crystal	symmetry	case	functional	remark	formation energy E_f [eV]
monoclinic GdSiO	C2/m	O_i[0], 24-atom cell, μ_i = μ_i(pure element)	HSE06	doubtful: it includes the strain energy of another functional's geometry	-4.03